compound & symmetry & theory & shortest La–Co distance [angstrom] & shortest La–Te distance [angstrom] \\
\hline
La$_4$CoTe$_2$ & #139 & r2SCAN+rVV10 & 2.43 & 3.35 \\